Compound, Symmetry, System, Method, Remark, Mean electron mass [electron masses]
Y₃GaO₆, "Cmc2₁, orthorhombic", -, GLLB-SC, -, 0.54
CsSi (cesium monosilicide), "I4₁/acd, tetragonal", +1.5% equibiaxial strain in (100), DFT-PBEsol, doubtful, 0.52
Pb2SnTiO6, R3m, -, DFT (LDA), -, 0.91
InGaAlN3, P3m1, -, DFT (LDA), -, 0.14
ordered InGa₀.₅Al₀.₅O₃, "R3, rhombohedral", -, WC, -, 0.22
GeF₂ (germanium(II) fluoride), "P2₁2₁2₁, orthorhombic", -1.5% equibiaxial strain in (100), DFT (LDA), doubtful, 1.18
Al₃As₂PO₁₂, "C2, monoclinic", -, GLLB-SC, -, 0.75
W2Mo2SeTe7, P3m1, -, rev-vdW-DF2, -, 0.58